Computed values

CCSD(T)//ωB97X-D3(BJ) run on gaseous Rh(NH2)2, name: diamidorhodium (remark: not checked against measurements; a ground state's spin is unsure) finished: adiabatic ionization energy = 7.77 eV, adiabatic electron affinity (EA_a) = 1.30 eV
ωB97M-V//ωB97X-D3(BJ) run on gaseous RuO3F2, name: difluorotrioxoruthenium (remark: not checked against measurements; unsure, as CCSD(T) disagrees; spin-contaminated) finished: adiabatic IE with rearrangement upon ionization = 9.96 eV, EA (vertical) = 4.84 eV, adiabatic electron affinity (EA_a) = 5.11 eV
B2GP-PLYP-D3(BJ)//ωB97X-D3(BJ) run on gaseous IrMeCl, name: chloro(methyl)iridium (remark: not checked against measurements; a ground state's spin is unsure) finished: adiabatic ionization energy = 8.63 eV
PBE0-D3(BJ)//ωB97X-D3(BJ) run on gaseous TiCl3(NEt2), name: trichloro(diethylamido)titanium (remark: not checked against measurements; the ion is at best metastable) finished: adiabatic ionization energy = 8.41 eV